First-principles data

Within r2SCAN+rVV10, the band of the antisymmetric Mo-F stretch of F bonded to Mo (2 modes per cell) at the reacting site after the step N-MoF5* + N2H4 → N-MoF4(NHNH2)* + HF (earlier: MoF6 binds at N-H and loses F as HF; one surface proton had also moved) on β-Si3N4(0001) with 6.0 NH2 and 6.0 NH per nm² (1.5 nm² cell) (remark: the product may have lower forms; less sure, as it couples to atoms that were held) is found to have a share of the assigned vibration in the band of 76 %. The band of the rock of CH3 bonded to Si (mixed with the antisymmetric Si-C stretch of CH3 bonded to Si; motion of the slab's own bonds; the 3rd highest in wavenumber of 3 such; 2 modes per cell) at the reacting site before the step O-SiMe3* + SiH2(NEt2)2 → O-SiH2(NEt2)* + SiMe3(NEt2) (earlier: SiMe3(NMe2) binds at O-H and loses NMe2 as HNMe2) on α-cristobalite SiO2(101) with 4.9 single silanols per nm² (1.6 nm² cell) was studied in r2SCAN+rVV10 (remark: less sure, as it couples to atoms that were held), where its share of the assigned vibration in the band equals 51 %. Within r2SCAN+rVV10, the band of the bend of OH bonded to Al and In (the lower in wavenumber of 2 such; one mode per cell) at the reacting site before the step O-H* + O-AlCl2* → (O)2AlCl* + HCl (earlier: AlCl3 monomer binds at O-H and loses Cl as HCl) on a-InGaZnO4 surface at a coverage of 6.9 OH/nm² (slab model with a cell area of 1.2 nm²) (remark: one small patch, and a learned potential made the glass; other bonds also changed, which the equation doesn't show) is found to have a share of the assigned vibration in the band of 53 %. Within r2SCAN+rVV10, the band of the bend of CH bonded to two C and two Ru (mixed with the skeletal bend at CH bonded to two C and two Ru; bend of CH bonded to two C and Ru; the lower in wavenumber of 2 such; one mode per cell) at the reacting site after the step RuCp2 → Ru(C5H5)* + C5H5* on clean Ru(0001) surface (slab model with a cell area of 1.0 nm²) (remark: the product may have lower forms) is found to have a share of the assigned vibration in the band of 44 %.